K2HgCl4 (space group C2/m) by DFT (r2SCAN) => ΘD (elastic) 170.9 K
SrIn (space group P63/mmc) by HSE12s => ΘD (elastic) 174.0 K
U2PdC2 (space group I4/mmm) by DFT (PBEsol) => ΘD (elastic) 248.1 K
SrGeF6 (strontium hexafluorogermanate) (space group R-3) by DFT (LDA) (remark: doubtful: it relaxed to a cell whose proportions differ from the given one's by over 8%) => ΘD (elastic) 237.1 K
La4SbP2Se (space group P2/m) by DFT (PBEsol) => ΘD (elastic) 283.6 K
Hf2MoPt (space group P4/mmm) by BEEF-vdW => ΘD (elastic) 271.1 K
FePdNi (space group Ama2) by PET-OMat-S (machine-learned potential) => ΘD (elastic) 309.0 K
NaAlS2 (space group P-3m1) by PBEsol+D3(BJ) => ΘD (elastic) 521.0 K
Hf2ZrO (space group Cc) by DFT (r2SCAN) => ΘD (elastic) 340.3 K
Ti2TaIr (space group P42/mmc) by PET-MAD-S 1.6 (machine-learned potential) => ΘD (elastic) 305.0 K
CsCl-type RhMn by DFT (LDA) => ΘD (elastic) 446.8 K
Co3Ni (space group P4/mmm) by DFT (PBEsol) => ΘD (elastic) 532.4 K